Computed values

Q: What does DFT (r2SCAN) give for CsF4I in #140?
A: The Cs 5p orbital occupancy per atom is 6.0, the occupied Cs 5p band center relative to the valence band maximum is -6.05 eV, the I 5p orbital occupancy per atom is 3.0, the occupied I 5p band center relative to the valence band maximum is -3.06 eV, the F 2p orbital occupancy per atom is 5.5 and the occupied F 2p band center relative to the valence band maximum is -3.55 eV.